First-principles data

compound  symmetry  functional  remark  result
PdPt7  Fm-3m, cubic  GFN1-xTB (tight binding)  without LO-TO splitting  highest phonon wavenumber at q = 0 (without LO–TO splitting) 168 cm^-1
Al5GaIr6  Cmmm, orthorhombic  r²SCAN+rVV10  -  calculated energy band gap 0.00 eV